{"formula": "BiS2", "sg": "C2/m", "xc": "rev-vdW-DF2", "cell volume per atom [Å³/atom]": 24.0}
{"formula": "Li5NbO5", "sg": "P-1", "xc": "r2SCAN meta-GGA", "density [g cm⁻³]": 3.20, "E_coh [eV atom⁻¹]": 5.02}
{"formula": "ordered Mg0.2Cd0.8Se", "sg": "I-4, #82", "xc": "r2SCAN+rVV10", "E_f [eV atom⁻¹]": -0.87}
{"formula": "Ba2PrPt", "sg": "P4/nmm, #129", "case": "(001)-oriented surface", "xc": "r2SCAN+rVV10", "surface energy σ [J m-2]": 0.40}
{"formula": "SmPdGe", "sg": "Pnma, #62", "xc": "r2SCAN with the coupling to phonons", "electronic specific heat coefficient γ calculated with r2SCAN [mJ/(mol K²)]": 6.59}
{"formula": "CdGaSbTe", "sg": "R3m", "case": "gap: HSE06, wavelength: 589, thickness: 500", "xc": "r2SCAN with independent particles and HSE06's gap, where absorption reaches 1 per μm", "optical absorption edge taken at α = 1 μm⁻¹ [eV]": 0.65}
{"formula": "defect chalcopyrite HgGa2Te4", "sg": "I-4, #82", "xc": "r2SCAN meta-GGA", "net spin moment [μ_B/atom]": 0.00}
{"formula": "Sr2GaSbO6", "sg": "I4/m", "xc": "r2SCAN meta-GGA", "remark": "without LO-TO splitting", "highest-frequency Γ mode without LO–TO splitting [cm⁻¹]": 778}
{"formula": "SrRh3As2", "sg": "Imma, #74", "xc": "r2SCAN meta-GGA", "E_f [eV atom⁻¹]": -0.73}
{"formula": "iridarsenite (IrAs2)", "measured": "optical gap = 1.0 eV (arsenopyrite type, powder, 298 K, approximate value, diffuse reflectance)", "xc": "HSE06 hybrid DFT", "calculated electronic band gap [eV]": 1.31}
{"formula": "RbCO2N5", "sg": "Cc, #9", "xc": "r2SCAN+rVV10", "net spin moment [μ_B/atom]": 0.00}
{"formula": "Ba2UO5", "sg": "C2/c, #15", "case": "temperature: 300, mass of: O, mass: 64.0", "xc": "Boltzmann equation in r2SCAN, with O's mass set to 64", "directionally averaged κL at 300 K from the r2SCAN phonon BTE with one element's mass altered [W/(m·K)]": 2.29, "lattice thermal conductivity along the most conductive direction at 300 K (BTE, r2SCAN, atomic mass of one element changed) [W/(m·K)]": 2.61, "minimum over directions of the lattice thermal conductivity κl at 300 K from r2SCAN Boltzmann transport with mass substitution on one element [W/(m·K)]": 2.03, "ratio of κph along the most conductive direction to that along the least conductive at 300 K with one element assigned a different mass (Boltzmann transport, r²SCAN meta-GGA)": 1.29, "mean phonon thermal conductivity of the isotopically pure crystal at 300 K from the Boltzmann transport equation in r2SCAN, with the mass of one element altered [W/(m·K)]": 2.29, "average frequency-normalised phonon broadening at 300 K from Boltzmann transport in r2SCAN with a modified mass for one element [%]": 2.10}
{"formula": "Gd3AsO7", "sg": "Pnma, #62", "xc": "r2SCAN meta-GGA", "calculated electronic band gap [eV]": 3.38}
{"formula": "BaMnS2", "sg": "Pnma", "xc": "r2SCAN with the gap of HSE06, with independent particles", "248 nm k value of the film": 1.01, "index of refraction of the film at 248 nm": 2.25}
{"formula": "Ta5Mo4Fe", "sg": "P4/mmm", "xc": "r2SCAN meta-GGA", "compression modulus [GPa]": 232}
{"formula": "Sr3MnN3", "sg": "P63/m, #176", "xc": "r2SCAN meta-GGA", "max. atomic moment [μ_B]": 1.29, "magnetization [T]": 0.18, "magnitude of the spin polarization at the Fermi level [%]": 99, "magnetic energy difference ΔE = E_other − EFM (lowest-energy other order) [meV per magnetic atom]": 16}